DFT results

## cubic SrF2 [Fm-3m, #225], neutral F interstitial, 24-site supercell
DFT (PBEsol) results
greatest distance moved by any host atom: 0.076 angstrom

## ordered W0.5Mo0.5STe [Cm, #8]
DFT-LDA results
hole eff. mass (directional harmonic avg.): 0.962 m0

## 1T-TiS2, neutral Ti vacancy, biaxially strained by +1.5% in the (0001) plane, supercell of 27 atoms, sulfur-rich
PBE+D3(BJ) results
energy of formation: 3.26 eV

## TlBiSeTe [R3m, #160]
optB88-vdW results
remark: doubtful: the gap is so narrow that the bands may be inverted
hole eff. mass (directional harmonic avg.): 0.107 m0